Simulation summary

## amorphous SiO<sub>2</sub> with 4.1 OH/nm², reaction O-[C3H9Si]* + MoCl5 → O-MoCl4* + [C3H9Si]Cl at a full inhibitor layer of (dimethylamino)trimethylsilane (bound by SiMe3(NMe2) + H* → SiC3H9* + C2H7N; 2.8 per nm²), surface cell area 1.45 nm², p = 10 Pa
transition-state theory on rev-vdW-DF2//r2SCAN+rVV10 results
remark: not checked against measurements; one patch of a glass that a learned potential made; the slab has a lower form; with estimated vibrations
log10 of the net rate per site in s⁻¹, ignoring competing reactions (250 °C): -13.1
log10 of the net rate per site in s⁻¹, ignoring competing reactions (400 °C): -10.3
log10 of the net rate per site in s⁻¹, ignoring competing reactions (550 °C): -8.5

## Ru(0001) (clean surface), reaction Ru(tmm)(CO)3 → Ru(tmm)(CO)2* + CO* (Ru(tmm)(CO)3 = tricarbonyl(trimethylenemethane)ruthenium) at a full inhibitor layer of HCOOH (bound by HCOOH → CHO2* + ½ H2; 7.6 per nm²), less one molecule per cell,, surface cell area 1.57 nm², p = 10 Pa
transition-state theory on optB88-vdW//r2SCAN+rVV10 results
remark: not checked against measurements; from a constrained structure, not a true saddle; the inhibitors move aside, over an unknown barrier; the product can fall back, so it assumes a further step that takes 1 s; the top may be a constrained point on the way into the layer; with estimated vibrations
log10 of the net rate per site in s⁻¹, ignoring competing reactions (150 °C): -9.6
log10 of the net rate per site in s⁻¹, ignoring competing reactions (250 °C): -10.5
log10 of the net rate per site in s⁻¹, ignoring competing reactions (350 °C): -11.1

## amorphous Si<sub>3</sub>N<sub>4</sub> with 4.3 NH<sub>2</sub> and 4.3 NH per 100 Å² of surface, reaction RuO4 → RuO4* (in which the surface's Si-N bond parts) at a full inhibitor layer of 1,2,4-triazole (bound by triazole + NH2* → C2H2N3* + NH3; 3.4 per nm²), surface cell area 1.16 nm², p = 10 Pa
transition-state theory on HSE06-D3(BJ)//r2SCAN+rVV10 results
remark: not checked against measurements; a structure isn't fully relaxed; from a constrained structure, not a true saddle; its edge-sharing tetrahedra may be unusually reactive; one patch of a glass that a learned potential made; the final products' energy is unknown; the slab has a lower form; with estimated vibrations
log10 of the net rate per site in s⁻¹, ignoring competing reactions (150 °C): -26.2
log10 of the net rate per site in s⁻¹, ignoring competing reactions (250 °C): -21.0
log10 of the net rate per site in s⁻¹, ignoring competing reactions (350 °C): -17.5

## amorphous Al<sub>2</sub>O<sub>3</sub> with 7.2 OH/nm², reaction O-H* + Mo(PhEt)2 → O-Mo(PhEt)(PhEt·H)* (Mo(PhEt)2 = bis(ethylbenzene)molybdenum) at a full inhibitor layer of butylphosphonic acid (bound by BuPO3H2 + OH* → PC4H10O3* + H2O; 5.4 per nm²), surface cell area 1.11 nm², p = 10 Pa
transition-state theory on HSE06-D3(BJ)//r2SCAN+rVV10 results
remark: not checked against measurements; a surface atom is drawn up, over an unknown barrier; crowded by its periodic images; from a constrained structure, not a true saddle; one patch of a glass that a learned potential made; the final products' energy is unknown; the reference layer relaxed to a lower form; the slab has a lower form; with estimated vibrations
log10 of the net rate per site in s⁻¹, ignoring competing reactions (150 °C): -186.8
log10 of the net rate per site in s⁻¹, ignoring competing reactions (250 °C): -151.5
log10 of the net rate per site in s⁻¹, ignoring competing reactions (350 °C): -127.6

## hydroxylated m-ZrO<sub>2</sub>(-111) slab carrying 4.5 bridging OH per nm², reaction O-H* + Ru(PhEt)(Et-chd) → O-Ru(PhEt)(Et-chd·H)* (Ru(PhEt)(Et-chd) = (1-ethyl-1,4-cyclohexadiene)(ethylbenzene)ruthenium), surface cell area 1.33 nm², p = 10 Pa
transition-state theory on HSE06-D3(BJ)//r2SCAN+rVV10 results
remark: r2SCAN+rVV10 missed its lab check on sticking probabilities; a lower path may exist; the product can fall back, so it assumes a further step that takes 1 s; with estimated vibrations
log10 of the net rate per site in s⁻¹, ignoring competing reactions (150 °C): -13.0
log10 of the net rate per site in s⁻¹, ignoring competing reactions (250 °C): -12.8
log10 of the net rate per site in s⁻¹, ignoring competing reactions (350 °C): -13.2
log10 of the net rate per site in s⁻¹, ignoring competing reactions (450 °C): -13.5

## amorphous TiO2 with 4.1 OH per nm², reaction O-[C4H12NSi]* + MoCl5 → O-MoCl4* + [C4H12NSi]Cl* at a full inhibitor layer of bis(dimethylamino)dimethylsilane (bound by SiMe2(NMe2)2 + H* → SiC4H12N* + C2H7N; 2.0 per nm²), 1.46 nm² cell, gas at 10 Pa
transition-state theory on optB88-vdW//r2SCAN+rVV10 results
remark: not checked against measurements; one patch of a glass that a learned potential made; the adsorbed precursor is ionized, so this holds only at about one per cell; the product can fall back, so it assumes a further step that takes 1 s; with estimated vibrations
log10 of the net rate per site in s⁻¹, ignoring competing reactions (250 °C): -5.8
log10 of the net rate per site in s⁻¹, ignoring competing reactions (400 °C): -7.6
log10 of the net rate per site in s⁻¹, ignoring competing reactions (550 °C): -8.8

## W(110) (clean surface), reaction toluidine → C7H8N* + H* (by C-H scission; toluidine = p-toluidine), surface cell area 1.13 nm², p = 10 Pa
transition-state theory on r2SCAN+rVV10 results
remark: this method missed its lab check on sticking probabilities
log10 of the net rate per site in s⁻¹, ignoring competing reactions (150 °C): 4.4
log10 of the net rate per site in s⁻¹, ignoring competing reactions (250 °C): 4.3
log10 of the net rate per site in s⁻¹, ignoring competing reactions (350 °C): 4.3
log10 of the net rate per site in s⁻¹, ignoring competing reactions (450 °C): 4.3

## amorphous Ta<sub>2</sub>O<sub>5</sub> with 4.7 OH/nm², reaction O-H* + Ru(C6H6)(chd) → O-Ru(chd)(C6H6·H)* (Ru(C6H6)(chd) = (benzene)(1,3-cyclohexadiene)ruthenium), surface cell area 1.27 nm², p = 10 Pa
transition-state theory on optB88-vdW//r2SCAN+rVV10 results
remark: r2SCAN+rVV10 missed its lab check on sticking probabilities; a lower path may exist; one patch of a glass that a learned potential made; the product can fall back, so it assumes a further step that takes 1 s; the slab has a lower form; with estimated vibrations
log10 of the net rate per site in s⁻¹, ignoring competing reactions (150 °C): -7.6
log10 of the net rate per site in s⁻¹, ignoring competing reactions (250 °C): -8.1
log10 of the net rate per site in s⁻¹, ignoring competing reactions (350 °C): -9.2
log10 of the net rate per site in s⁻¹, ignoring competing reactions (450 °C): -9.9

## bare TiN(100), reaction TiCl4 → TiCl3* + Cl* at a full inhibitor layer of bis(dimethylamino)dimethylsilane (bound by SiMe2(NMe2)2 → SiC4H12N* + C2H6N*; 1.1 per nm²), less one molecule per cell,, 1.78 nm² cell, gas at 10 Pa
transition-state theory on r2SCAN+rVV10 results
remark: not checked against measurements; its electronic state is in doubt; the product can fall back, so it assumes a further step that takes 1 s; with estimated vibrations
log10 of the net rate per site in s⁻¹, ignoring competing reactions (150 °C): -10.5
log10 of the net rate per site in s⁻¹, ignoring competing reactions (250 °C): -8.3
log10 of the net rate per site in s⁻¹, ignoring competing reactions (350 °C): -6.8

## amorphous HfO2 with 6.7 OH per nm², reaction C3H7Cl2Si* + H* → C3H8 + Cl2Si* at a full inhibitor layer of trichloro(propyl)silane (bound by Si(nPr)Cl3 + H* → SiC3H7Cl2* + HCl; 2.5 per nm²), 1.19 nm² cell
transition-state theory on rev-vdW-DF2//r2SCAN+rVV10 results
remark: r2SCAN+rVV10 missed its lab check on layers' densities and losses; a lower path may exist; one patch of a glass that a learned potential made; the loss may only thin the layer; with estimated vibrations
log10 of the net rate per site in s⁻¹, ignoring competing reactions (150 °C): -14.0
log10 of the net rate per site in s⁻¹, ignoring competing reactions (250 °C): -8.9
log10 of the net rate per site in s⁻¹, ignoring competing reactions (350 °C): -5.4
log10 of the net rate per site in s⁻¹, ignoring competing reactions (450 °C): -2.9

## Cu(111) (clean surface), reaction RuCp2 → C10H9Ru* + H* (by C-H scission; RuCp2 = bis(cyclopentadienyl)ruthenium) at a full inhibitor layer of butylphosphonic acid (bound by BuPO3H2 → PC4H10O3* + ½ H2; 5.4 per nm²), surface cell area 1.48 nm², p = 10 Pa
transition-state theory on optB88-vdW//r2SCAN+rVV10 results
remark: not checked against measurements; a surface atom is drawn up, over an unknown barrier; an inhibitor lifts off the surface, over an unknown barrier; from a constrained structure, not a true saddle; includes a rearrangement of the surface; the final products' energy is unknown; the inhibitors move aside, over an unknown barrier; with estimated vibrations
log10 of the net rate per site in s⁻¹, ignoring competing reactions (150 °C): -35.9
log10 of the net rate per site in s⁻¹, ignoring competing reactions (250 °C): -29.0
log10 of the net rate per site in s⁻¹, ignoring competing reactions (350 °C): -24.2

## bare Si(100) slab with buckled Si–Si dimers in p(2×2) periodicity, reaction PH2(tBu) → PH2* + tBu* (PH2(tBu) = (tert-butyl)phosphine), surface cell area 1.18 nm², p = 10 Pa
transition-state theory on optB88-vdW//r2SCAN+rVV10 results
remark: r2SCAN+rVV10 missed its lab check on sticking probabilities; a higher saddle may lie on the way; a lower path may exist; with estimated vibrations
log10 of the net rate per site in s⁻¹, ignoring competing reactions (150 °C): -3.9
log10 of the net rate per site in s⁻¹, ignoring competing reactions (250 °C): -0.7
log10 of the net rate per site in s⁻¹, ignoring competing reactions (350 °C): 1.0
log10 of the net rate per site in s⁻¹, ignoring competing reactions (450 °C): 1.1